HSE06 run on trigonal Ca2GeNa4Se2 (#164) finished: calculated smallest direct band-gap energy Eg,dir = 0.92 eV, calculated band gap including spin-orbit coupling = 0.77 eV
HSE06 run on AgBe2AlTe4 (I-42m) finished: calculated smallest direct band-gap energy Eg,dir = 2.68 eV, calculated band gap including spin-orbit coupling = 2.16 eV